Simulation summary

orthorhombic GaSnO(BO3) (space group #31), gap: G0W0
functional: the Bethe-Salpeter equation (on r2SCAN's bands, from G0W0's gap)
theoretical first bright exciton energy (based on the G0W0 gap): 4.19 eV